Calculated properties

r2SCAN predicts that NiCo2PdTe6 in R3 has a J_s of 0.088 T and a spin polarization at the Fermi level of 0.0 %.
r2SCAN gives La6Pt2C in P21/c a J_s of 0.021 T and a spin polarization at the Fermi level of -1 %.
r2SCAN predicts that ZrFe2Zn20 in Fd-3m has a J_s of 0.10 T and a spin polarization at the Fermi level of -12 %.
r2SCAN+U gives PtCuBa₂O₆ in No. 164 a J_s of 0.12 T and a spin polarization at the Fermi level of 40 %.